Calculated properties

PBEsol gives In4SiGeS2Te4 [Amm2, No. 38] a ⟨d_NN⟩ for Si of 2.321 Å.